At the PET-OMAD-S (machine-learned potential) level, a W$_\text{Ti}$ center (site 2 of 2) in Ti$_{4}$SnC$_{2}$P in P$\bar{6}$m2, hexagonal (1/16 substitution) shows a ΔE$_{sub}$ of 1.36 eV.
At the r2SCAN meta-GGA level, a neutral Si vacancy (site 1 of 5) in Ge6Si5C in Pm (72-atom cell) shows a largest displacement magnitude among host-lattice atoms of 1.707 Å.
At the r2SCAN meta-GGA level, the (11-20) surface of Ti4CrAlC2 in P-6m2 (7.5 Å film) (remark: doubtful) shows a DOS within ~0.2 eV of E$_{F}$ of 0.531 states/eV per atom and a spin polarization near E$_{F}$ of 11.34 %.
According to GGA-PBEsol, a H$_\text{i}^{0}$ center in platinum boride (Pt$_{2}$B) in Fddd, orthorhombic (24-atom simulation cell) has a DOS within ~0.4 eV of E$_{F}$ of 0.264 states/eV per atom.
According to HSE06 hybrid DFT, the (100) surface of AgZnAsO$_{4}$ in I$\bar{4}$, tetragonal (12.4 Å thick film) has a CBM depth below vacuum of 4.74 eV.
At the r2SCAN meta-GGA level, the Mo-Rh-Co compound MoRh$_{2}$Co in I4/mmm, tetragonal shows a cell parameter a of 3.800 Å and a c-axis lattice parameter of 7.471 Å.
According to GGA-PBEsol, a v$_\text{O}^{0}$ center in plutonium(III) oxysulfide (Pu$_{2}$O$_{2}$S) in P$\bar{3}$m1, trigonal (30-atom simulation cell) has a total magnetic moment per cell of 62 μ_B and a largest on-site spin moment of 4.298 μ_B.
At the r2SCAN meta-GGA level, a Zn$_\text{In}$ center in Rh-Pt-In compound Rh$_{2}$PtIn in I4/mmm, tetragonal (1/8 substitution) shows a ΔE$_{sub}$ of 0.26 eV.